DFT results

## tetragonal (P42/nmc) Hf0.5Zr0.5O2 co-doped with Al on 3.12% and Ga on 3.12% of the cation sites, with compensating vacancies on 1.56% of the O sites, unstressed, disorder represented by a single Hf15Zr15AlGaO63 quasirandom cell
r2SCAN+rVV10 results
average Bader charge of Al: 2.59 e
average Bader charge of Hf: 2.73 e
average Bader charge of Zr: 2.70 e
average Bader charge of Ga: 1.98 e
average Bader charge of O: -1.36 e

## wurtzite Al0.83Sc0.17N with 33.3% Ga on the cation sublattice, unstressed, disorder represented by a single Al24Ga16Sc8N48 quasirandom cell
r2SCAN+rVV10 results
average Bader charge of Al: 2.50 e
average Bader charge of Ga: 1.65 e
average Bader charge of Sc: 1.89 e
average Bader charge of N: -2.11 e

## wurtzite Al0.83Sc0.17N with 8.33% Y on the cation sublattice, unstressed, disorder represented by a single Al36Sc8Y4N48 quasirandom cell
r2SCAN+rVV10 results
average Bader charge of Al: 2.49 e
average Bader charge of Y: 1.96 e
average Bader charge of Sc: 1.88 e
average Bader charge of N: -2.35 e

## rocksalt-structured AlN with substitutional In at a cation fraction of 25%, unstressed, disorder represented by a single Al36In12N48 quasirandom cell
r2SCAN+rVV10 results
average Bader charge of Al: 2.53 e
average Bader charge of In: 1.73 e
average Bader charge of N: -2.33 e

## Al0.75Sc0.25N with 16.7% cation-site La doping in the layered-hexagonal (h-BN-type) phase, layers held planar, unstressed, disorder represented by a single Al28Sc12La8N48 quasirandom cell
r2SCAN+rVV10 results
average Bader charge of Al: 2.48 e
average Bader charge of La: 1.79 e
average Bader charge of Sc: 1.88 e
average Bader charge of N: -2.22 e

## wurtzite AlN with 8.33% Sc on the cation sublattice, (0001) film, biaxial strain ε = +3%, one quasi-random cation arrangement in an Al44Sc4N48 cell
r2SCAN+rVV10 results
average Bader charge of Al: 2.50 e
average Bader charge of Sc: 1.91 e
average Bader charge of N: -2.44 e

## wurtzite AlN with 16.7% Lu on the cation sublattice, (0001) film, biaxial strain ε = -1%, one quasi-random cation arrangement in an Al40Lu8N48 cell
r2SCAN+rVV10 results
average Bader charge of Al: 2.49 e
average Bader charge of Lu: 1.93 e
average Bader charge of N: -2.40 e

## wurtzite Al0.75Sc0.25N with 8.33% Ga on the cation sublattice, (0001) film, biaxial strain ε = -2%, one quasi-random cation arrangement in an Al32Sc12Ga4N48 cell
r2SCAN+rVV10 results
average Bader charge of Al: 2.50 e
average Bader charge of Ga: 1.64 e
average Bader charge of Sc: 1.87 e
average Bader charge of N: -2.27 e

## wurtzite Al0.75Sc0.25N with 25% Ga on the cation sublattice, unstressed, disorder represented by a single Al24Sc12Ga12N48 quasirandom cell
r2SCAN+rVV10 results
average Bader charge of Al: 2.49 e
average Bader charge of Ga: 1.65 e
average Bader charge of Sc: 1.89 e
average Bader charge of N: -2.13 e

## Zn+Ta co-substituted rocksalt AlN (cation-site fractions: 4.17% Zn, 2.08% Ta), unstressed, disorder represented by a single Al45Zn2TaN48 quasirandom cell
r2SCAN+rVV10 results
average Bader charge of Al: 2.54 e
average Bader charge of Ta: 2.68 e
average Bader charge of Zn: 1.22 e
average Bader charge of N: -2.49 e

## (In, Y)-codoped w-AlN with In on 8.33% and Y on 8.33% of cation sites, unstressed, disorder represented by a single Al40In4Y4N48 quasirandom cell
r2SCAN+rVV10 results
average Bader charge of Al: 2.49 e
average Bader charge of In: 1.55 e
average Bader charge of Y: 1.96 e
average Bader charge of N: -2.37 e

## wurtzite AlN with Ca on 8.33% of the cation sites and Zr on 8.33% of the cation sites, (0001) film at +1% biaxial strain, one quasi-random Al40Ca4Zr4N48 cell
r2SCAN+rVV10 results
average Bader charge of Al: 2.49 e
average Bader charge of Ca: 1.44 e
average Bader charge of Zr: 2.30 e
average Bader charge of N: -2.39 e

## hexagonal Al0.67Sc0.33N (layered, basal planes fixed flat) with site occupancies of 2.08% Ca (cation) and 2.08% O (anion), unstressed, disorder represented by a single Al31Sc16CaN47O quasirandom cell
r2SCAN+rVV10 results
average Bader charge of Al: 2.51 e
average Bader charge of Sc: 1.88 e
average Bader charge of Ca: 1.41 e
average Bader charge of N: -2.29 e
average Bader charge of O: -1.61 e

## wurtzite Al0.67Sc0.33N with 8.33% Ga on the cation sublattice, (0001) film, biaxial strain ε = +3%, one quasi-random cation arrangement in an Al28Sc16Ga4N48 cell
r2SCAN+rVV10 results
average Bader charge of Al: 2.49 e
average Bader charge of Sc: 1.90 e
average Bader charge of Ga: 1.63 e
average Bader charge of N: -2.22 e

## polar orthorhombic (Pca21) Hf0.5Zr0.5O2 with Al on 6.25% of the cation sites and compensating vacancies on 1.56% of the O sites, coherent with the (001) plane of the polar phase at 0% biaxial strain, in its own most stable orientation, one SQS supercell (Hf15Zr15Al2O63)
r2SCAN+rVV10 results
average Bader charge of Al: 2.59 e
average Bader charge of Hf: 2.73 e
average Bader charge of Zr: 2.69 e
average Bader charge of O: -1.37 e

## halite-structured Al0.67Sc0.33N with a cation-site Mg occupancy of 4.17% and an anion-site O occupancy of 4.17%, unstressed, disorder represented by a single Al30Sc16Mg2N46O2 quasirandom cell
r2SCAN+rVV10 results
average Bader charge of Al: 2.52 e
average Bader charge of Sc: 1.90 e
average Bader charge of Mg: 1.72 e
average Bader charge of N: -2.31 e
average Bader charge of O: -1.68 e

## (Ca, Si) co-doped layered hexagonal AlN with 16.7% Ca and 16.7% Si on the cation sites, layers held flat, unstressed, disorder represented by a single Al32Ca8Si8N48 quasirandom cell
r2SCAN+rVV10 results
average Bader charge of Al: 2.51 e
average Bader charge of Ca: 1.39 e
average Bader charge of Si: 3.09 e
average Bader charge of N: -2.42 e

## Cr-substituted AlN in the zinc blende structure, with a Cr cation site fraction of 25%, unstressed, disorder represented by a single Al36Cr12N48 quasirandom cell
r2SCAN+rVV10 results
remark: an electronic state is unsure
average Bader charge of Al: 2.49 e
average Bader charge of Cr: 1.53 e
average Bader charge of N: -2.25 e

## antipolar o-ZrO2 (Pbca) doped with 12.5 cat.% Al and with F on 6.25% of the anion sites, unstressed, disorder represented by a single Zr28Al4O60F4 quasirandom cell
r2SCAN+rVV10 results
average Bader charge of Al: 2.59 e
average Bader charge of Zr: 2.69 e
average Bader charge of O: -1.37 e
average Bader charge of F: -0.83 e

## HfO2 in the tetragonal P42/nmc structure with Al replacing 12.5% of the cations, charge-balanced by vacancies on 3.12% of the O sites, unstressed, disorder represented by a single Hf28Al4O62 quasirandom cell
r2SCAN+rVV10 results
remark: the tetragonal cell is distorted, and is tetragonal only on average
average Bader charge of Al: 2.58 e
average Bader charge of Hf: 2.73 e
average Bader charge of O: -1.40 e

## Mg+Sn co-substituted rocksalt AlN (cation-site fractions: 12.5% Mg, 12.5% Sn), unstressed, disorder represented by a single Al36Mg6Sn6N48 quasirandom cell
r2SCAN+rVV10 results
average Bader charge of Al: 2.53 e
average Bader charge of Sn: 2.27 e
average Bader charge of Mg: 1.72 e
average Bader charge of N: -2.40 e

## (Ca, Ta) co-doped layered hexagonal AlN with 16.7% Ca and 8.33% Ta on the cation sites, layers held flat, unstressed, disorder represented by a single Al36Ca8Ta4N48 quasirandom cell
r2SCAN+rVV10 results
average Bader charge of Al: 2.50 e
average Bader charge of Ca: 1.40 e
average Bader charge of Ta: 2.53 e
average Bader charge of N: -2.32 e

## layered hexagonal (held flat) AlN with Sc on 25% of the cation sites, clamped to the wurtzite phase's (0001) plane at +1% biaxial strain, one quasi-random Al36Sc12N48 cell
r2SCAN+rVV10 results
average Bader charge of Al: 2.52 e
average Bader charge of Sc: 1.86 e
average Bader charge of N: -2.35 e

## AlN with 50% cation-site Cr doping in the layered-hexagonal (h-BN-type) phase, layers held planar, unstressed, disorder represented by a single Al24Cr24N48 quasirandom cell
r2SCAN+rVV10 results
average Bader charge of Al: 2.52 e
average Bader charge of Cr: 1.57 e
average Bader charge of N: -2.05 e